According to LDA on r²SCAN+rVV10 geometries, a freestanding ZrO2 membrane with (001) faces and 6 cation layers, derived from the polar oIII polymorph (Pca2_1) (P along c, 1 F⁻ adsorbed on the P+ surface and 1 F substituting for O on the P− surface per 27 Å²) (remark: not checked against measurements; rough, as the bare film leaves this phase) has an energy change from the bare film (per pair of charges put on the faces, taking up HF and giving off H2O, negative if favorable) of -1.982 eV.

According to LDA on r²SCAN+rVV10 geometries, a freestanding Hf0.5Zr0.5O2 membrane with (011) faces and 8 cation layers, derived from the polar oIII polymorph (Pca2_1) (c-axis polarization, plane-by-plane Hf/Zr alternation, 1 extra F⁻ on the + surface and as many F in place of O on the − surface per 37 Å² cell) (remark: not checked against measurements; the bare film is only metastable) has an energy change from the bare film (per pair of charges put on the faces, taking up HF and giving off H2O, negative if favorable) of -3.757 eV.